{"compound": "Ga4InTe7", "space_group": "#31", "method": "r2SCAN+rVV10", "hole effective mass along the a axis [m0]": 1.6, "m_h* along b [m0]": 2.5, "effective hole mass along the crystallographic c axis [m0]": 2.8}
{"compound": "CrLi2O2", "space_group": "#71", "method": "r2SCAN+U", "hole effective mass along the a axis [m0]": 1.8, "effective hole mass along the crystallographic c axis [m0]": 5.4, "m_h* along b [m0]": 31}
{"compound": "C8H18Cl3FeN2O6", "space_group": "#5", "method": "r2SCAN+U+rVV10", "hole mass m_h at 4 degrees from [101] [m0]": 5.7, "m_h* along b [m0]": 40}
{"compound": "TaCoSr3O7", "space_group": "#41", "method": "r2SCAN+U", "m_h* along b [m0]": 0.62, "hole effective mass along the a axis [m0]": 0.63}
{"compound": "Al2CaSiO6", "space_group": "#9", "method": "r2SCAN", "hole effective mass at 9° from the c axis [m0]": 7.0, "m_h* along b [m0]": 16, "hole effective mass at 9° from the normal to the bc plane [m0]": 22}
{"compound": "C13H8BrN3O", "space_group": "#2", "method": "r2SCAN+rVV10", "hole effective mass along the a axis [m0]": 1.1}
{"compound": "C12H12CuN10O6", "space_group": "#2", "method": "r2SCAN+rVV10", "hole mass m_h at 3 degrees from [1−10] [m0]": 9.1, "hole effective mass at 20° from the normal to the ab plane [m0]": 34}
{"compound": "Ca3C3Te", "space_group": "P-6m2", "method": "r2SCAN", "in-plane (ab) hole effective mass [m0]": 0.53, "effective hole mass along the crystallographic c axis [m0]": 0.58}
{"compound": "hafnium diselenide (HfSe2)", "space_group": "#166", "method": "r2SCAN+rVV10", "in-plane (ab) hole effective mass [m0]": 0.25, "effective hole mass along the crystallographic c axis [m0]": 2.7}
{"compound": "SnVO5P", "space_group": "#2", "method": "r2SCAN+U", "hole effective mass m_h* at 2° from [010] [m0]": 0.81, "valence-band hole effective mass at an angle of 8° to a [m0]": 12}
{"compound": "PaLi7Se6", "space_group": "#146", "method": "r2SCAN", "in-plane (ab) hole effective mass [m0]": 4.3, "effective hole mass along the crystallographic c axis [m0]": 3.0}
{"compound": "Tl2RaPo2", "space_group": "#166", "method": "r2SCAN+rVV10", "in-plane (ab) hole effective mass [m0]": 0.33, "effective hole mass along the crystallographic c axis [m0]": 0.99}